{"formula": "KLaHf₂O₆", "sg": "Amm2, orthorhombic", "xc": "SevenNet-l3i5 (machine-learned potential)", "lowest Γ-point phonon frequency excluding acoustic modes (imaginary reported as negative) [cm^-1]": -27.97}
{"formula": "Pb₂SnSe₄", "sg": "Ama2, orthorhombic", "xc": "MACE-MPA-0 (machine-learned potential)", "lowest Γ-point phonon frequency excluding acoustic modes (imaginary reported as negative) [cm^-1]": 18.44}